{"formula": "Co₂PtNi₃", "sg": "No. 38", "xc": "DFT-PBEsol", "cell volume per atom [Å³ per atom]": 11}
{"formula": "Po₃As₂", "sg": "No. 166", "xc": "r2SCAN+D3(BJ)", "cell volume per atom [Å³ per atom]": 30}